Calculated properties

Calculations on Nb2P3 (space group Cmcm) with DFT-PBEsol yield a volume per atom of 15.7 Å³/atom. With DFT (r2SCAN), we obtain for Cu$_{4}$MgHgSn$_{2}$Se$_{4}$Te$_{4}$ (space group Amm2, No. 38) a volume per atom of 27.2 Å³/atom.